DFT results

SCAN predicts that a neutral oxygen-site vacancy (VO) (site 3 of 8) in Na4SiGeO6 in #8 (supercell size: 24 atoms) has a calculated widest gap near the Fermi level of 3.996 eV and a calculated gap between filled and empty levels of 3.996 eV.

r2SCAN gives ordered Hg0.5Mg0.5Te (11-20) in #160 (thickness t = 6.9 Å) a mean distance to the nearest neighbour of 2.766 Å, a distance between the film's outermost nuclei of 5.078 Å and a shortest distance between two atoms of 2.740 Å.

PBEsol predicts that PdPtSi2 (100) in #31 (thickness t = 10.6 Å) has a surface energy of 1.66 J/m2.

r2SCAN gives PbSi5GeC5 in #8 an energy of formation of 0.34 eV/atom.

PBEsol predicts that LaYGe2O7 in #5 has a volume of 14.7 Å³/atom.

PBE+D2 predicts that ordered ZrS1.5Se0.5 in #156 (remark: doubtful) has a density of states within about 0.4 eV of the Fermi level of 0.261 states/eV per atom.

PBE predicts that YLaO3 in #156 has a lattice constant a of 3.812 Å, a lattice constant c of 6.049 Å, a density of 6.018 g/cm³, a mean distance to the nearest neighbour of 2.329 Å and a shortest distance between two atoms of 2.221 Å.

r2SCAN gives Pd8PI in #81 a density of states within about 0.4 eV of the Fermi level of 0.485 states/eV per atom.

r2SCAN predicts that a neutral carbon-site vacancy (VC) (site 2 of 2) in CSi3 in #156 ((0001) biaxial strain ε = -0.5%, 32-atom cell, Si-rich limit) (remark: doubtful: it includes the strain energy of another functional's geometry) has a defect formation energy of 0.42 eV.

LDA gives Cu2NiCo in #99 (with -3.6% equibiaxial strain applied parallel to (001)) a density of states within about 0.4 eV of the Fermi level of 0.831 states/eV per atom, a spin polarisation near the Fermi level of -44.21 % and a largest spin moment on one atom of 1.480 μB.

PET-OMat-S (machine-learned potential) gives a nickel substitutional on cobalt (NiCo) in fluorite-type CoSi2 (1 of 8 replaced) a substitution energy of -0.02 eV.

HSE06@PBE predicts that the (010) surface of AlGa5As6 in Cm (18.3 Å film) has a calculated band gap of 1.42 eV.

PBE gives GaIn3Hg2Se8 in #5 (remark: doubtful: it includes the strain energy of another functional's geometry) an energy of formation of -0.53 eV/atom.

PBE predicts that ordered In0.5Ga0.5As in #156 has a lattice constant a of 4.211 Å, a lattice constant c of 6.954 Å, a density of 5.200 g/cm³, a mean distance to the nearest neighbour of 2.543 Å and a shortest distance between two atoms of 2.496 Å.

PBE+D3 predicts that wurtzite CuH (10-10) (thickness t = 4.9 Å) (remark: doubtful: it includes the strain energy of another functional's geometry) has a surface energy of 1.02 J/m2.

PET-MAD-S 1.6 (machine-learned potential) predicts that Al5YN6 in #12 has a volume of 9.3 Å³/atom.

r2SCAN predicts that chalcopyrite AlCuS2 in #122 has a calculated band gap of 2.28 eV. In experiments on it, the band gap is 3.6 eV (direct).

SCAN gives ordered Hf0.25Ti0.75O2 in #3 a calculated widest gap near the Fermi level of 3.207 eV and a calculated gap between filled and empty levels of 3.207 eV.

r2SCAN predicts that Al2NiPt in #139 has a density of states within about 0.4 eV of the Fermi level of 0.395 states/eV per atom.

PBEsol gives beta-CuI in #186 a calculated smallest direct gap of 1.181 eV. In experiments on CuI (F-43m), the band gap is 3.0 eV (approximate).

LDA predicts that a neutral aluminum antisite on the indium site (AlIn) in AlScInN3 in #156 (supercell size: 24 atoms) has a calculated widest gap near the Fermi level of 1.482 eV and a calculated gap between filled and empty levels of 1.482 eV.

PBEsol gives D019 Co3Nb (0001) (thickness t = 6.2 Å) (remark: doubtful: it includes the strain energy of another functional's geometry) a surface energy of 3.01 J/m2.

PBEsol predicts that NiPtSi2 (110) in #26 (thickness t = 8.8 Å) (remark: doubtful: it includes the strain energy of another functional's geometry) has a surface energy of 1.60 J/m2.

RPBE gives a neutral potassium-site vacancy (VK) (10-fold site) in BaK2Si4 in #46 (28-atom host supercell, chemical potentials taken from the elemental phases) (remark: doubtful: it includes the strain energy of another functional's geometry) a defect formation energy of 0.88 eV.